Calculated properties

Calculations on MgMo2O4 in Fd-3m (double counting: following, kelvin: 600) with r²SCAN+DMFT at 600 K, paramagnetic yield a paramagnet's gap by DMFT of 0.0 eV.
Calculations on Sr2LuRuO6 double perovskite (double counting: following, kelvin: 600) with PBEsol+DMFT at 600 K, paramagnetic yield a paramagnet's gap by DMFT of 1.3 eV, a paramagnet's largest lasting local moment along one axis by DMFT of 2.41 μB and a largest instantaneous local moment along one axis by DMFT of 2.71 μB.